{"formula": "LaCo2Ge2", "sg": "No. 139", "xc": "HSE12", "remark": "without LO-TO splitting", "top zone-centre optical mode [1/cm]": 297}
{"formula": "MgIn2ZnF6", "sg": "No. 225", "xc": "HISS+SOC", "directionally averaged hole effective mass (harmonic mean) [m0]": 1.327, "polycrystalline shear modulus in the Voigt-Reuss-Hill approximation [GPa]": 33.31, "VRH Young's modulus [GPa]": 87.58, "stiffness matrix element C11 [GPa]": 115.2, "stiffness matrix element C12 [GPa]": 60.51, "stiffness matrix element C44 [GPa]": 38.02}